Formula, Space group, System, Method, Remark, Result
Sr2Ti2Bi2OF2, "Fmmm, orthorhombic", "Se(Bi), 1 out of 8", HSE12, "doubtful: the cells may differ in a second way, such as a distortion that only some of them made, so their differences needn't come from the stated change", density of states within about 0.4 eV of the Fermi level 0.122 states/eV per atom
Nb4W3(010) surface, "Cm, monoclinic", t_film = 4.8 Å, HSE06, -, calculated band gap 0.00 eV